Computed values

[PBEsol] manganese on the Al sublattice at the Σ5 (310)[001] symmetric tilt grain boundary in L1₂-ordered Al3Sc, solute coverage of 0.95 nm⁻²: magnetic moment of the Mn solute = 2.18 μB
[PBEsol] manganese on the Ru sublattice at the Σ3 (112)[1-10] symmetric tilt grain boundary in RuAl with the CsCl structure, solute coverage of 4.59 nm⁻² (remark: the solute changed the boundary's structure): magnetic moment of the Mn solute = 2.95 μB
[LDA] manganese on the Al sublattice at the Σ3 (111)[1-10] symmetric tilt grain boundary in NiAl with the CsCl structure, solute coverage of 3.52 nm⁻²: magnetic moment of the Mn solute = 3.34 μB
[LDA] Mn solute at the Cu Σ5(310)[001] STGB (fcc), dopant on Cu site, 1.24 dopant atoms/nm²: magnetic moment of the Mn solute = 3.77 μB